amorphous InGaZnO₄, O atom (bonded to 1 In, 2 Ga and 1 Zn at 1.91 to 2.33 Å), melt-quench model no. 1, without defects; LAK on r2SCAN geometries (remark: such values missed their lab check; a learned potential made the glass); nuclear quadrupole coupling constant C_Q of ¹⁷O -2.95 MHz
indium zinc oxide (amorphous, 1 In per 1 Zn), O atom (bonded to 2 In and 2 Zn; 3.93 Å from the defect) at interstitial H (charge +1; as a hydroxyl; nearest metals Zn at 2.2 Å, Zn at 2.3 Å, In at 2.4 Å, Zn at 2.8 Å and In at 2.9 Å); LAK on r2SCAN geometries (remark: such values missed their lab check; a learned potential made the glass); nuclear quadrupole coupling constant C_Q of ¹⁷O 2.60 MHz